First-principles data

Compound, Space group, System, Method, Conduction band minimum below the vacuum level [eV]
As2Se3, C2/m, "sheet, 2 layers", HSE06@PBE, 4.2